tetragonal LaSb2O4Cl (P4/mmm, No. 123) by PBEsol -> energy of formation -2.08 eV per atom
orthorhombic V2CrRh5 (Imm2, No. 44) by PBEsol -> energy of formation -0.30 eV per atom
cubic Tl2RbAsF6 (Fm-3m, No. 225) by LAK -> energy of formation -2.29 eV per atom
monoclinic Li4Si2S5O (Cm, No. 8) by PBEsol -> energy of formation -1.21 eV per atom
orthorhombic Pb2HfS4 (Pbam, No. 55) by LDA (remark: doubtful: it includes the strain energy of another functional's geometry) -> energy of formation -1.04 eV per atom
orthorhombic HfSnTe4 (Cmc21, No. 36) by r2SCAN+rVV10 -> energy of formation -0.56 eV per atom
rhombohedral Pt3Cu2 (R-3m, No. 166) by LDA (remark: doubtful: it includes the strain energy of another functional's geometry) -> energy of formation -0.09 eV per atom
orthorhombic Cd2Hg2S3Te (Pmmm, No. 47) by SCAN (remark: doubtful: it includes the strain energy of another functional's geometry) -> energy of formation -0.28 eV per atom
tetragonal HgBe4S5 (I-4, No. 82) by r²SCAN -> energy of formation -0.98 eV per atom
tetragonal BaPbTa2Se6 (P4/mmm, No. 123) by WC (remark: doubtful: it includes the strain energy of another functional's geometry) -> energy of formation -0.75 eV per atom
trigonal ZrTa2SiC4 (P3m1, No. 156) by r²SCAN -> energy of formation -0.14 eV per atom
AgSbS2 (Pma2) by TM (remark: doubtful: it includes the strain energy of another functional's geometry) -> energy of formation -0.19 eV per atom [experiment: AgSbS2 (phase not stated): formation enthalpy = -103 kJ/mol (298 K, EMF)]